First-principles data

DFT (PBEsol) run on monoclinic KMgBO₃ (No. 15) (remark: without LO-TO splitting) finished: top optical phonon = 1270 cm-1
BEEF-vdW run on rhombohedral Pb₃HgSe₂Te₂ (No. 166) finished: mean electron mass = 0.17 m_e
DFT (PBEsol) run on monoclinic Be₂Pb₂P₃Sb (No. 5) finished: elastic Debye temperature = 284.2 K
DFT (PBEsol) run on CsK3Cl4 (Cmmm), +3% biaxial strain in the (010) plane finished: volume = 34.9 Å³/atom
r2SCAN+D3(BJ) run on trigonal Cu₂Ga₃ (No. 164), +0.75% uniaxial strain along [0001] finished: density of states within about 0.2 eV of the Fermi level = 0.351 states/eV per atom
PET-OMAD-S (machine-learned potential) run on tetragonal MoRu₃Al₂ (No. 123) finished: lowest optical phonon at the zone centre (negative if imaginary) = 121.5 cm⁻¹
DFT (PBEsol) run on tetragonal HfZr₃W₄N₄ (No. 107) finished: density of states within about 0.4 eV of the Fermi level = 0.433 states/eV per atom, shear modulus (Hill average) = 157.3 GPa, Young's modulus (Hill average) = 397.5 GPa, elastic constant C11 = 535.3 GPa, elastic constant C12 = 112.7 GPa, elastic constant C13 = 175.1 GPa
HSE06 hybrid DFT run on orthorhombic CsAs (No. 63) finished: density of states within about 0.2 eV of the Fermi level = 0.370 states/eV per atom
HISS run on MgSc2GeO6 (R3) finished: computed band gap = 7.31 eV
r2SCAN meta-GGA run on B2 AuZn (No. 221) finished: density of states within about 0.2 eV of the Fermi level = 0.224 states/eV per atom, mean Fermi velocity = 15.87 10⁵ m/s
r2SCAN meta-GGA run on orthorhombic BaCaBi₂O₄I₂ (No. 38), +1% biaxial strain in the (001) plane (remark: without LO-TO splitting) finished: top optical phonon = 527 cm-1
HSE06 hybrid DFT run on orthorhombic Ba₃Cu₂O₅ (No. 71) finished: volume = 16.2 Å³/atom
AK13 run on rhombohedral Ba₂MgV₂O₈ (No. 166) finished: mean electron mass = 2.83 m_e
DFT (PBEsol) run on rhombohedral LiSnAs (No. 166), -2% biaxial strain in the (10-10) plane (remark: without LO-TO splitting) finished: top optical phonon = 351 cm-1
HSE06 hybrid DFT run on trigonal Na₂SrO₂ (No. 164) finished: computed band gap = 4.23 eV
DFT (PBEsol) run on trigonal Ti₂NiAl₃ (No. 156), on the lattice of Ti2AgAl3 finished: density of states within about 0.2 eV of the Fermi level = 0.841 states/eV per atom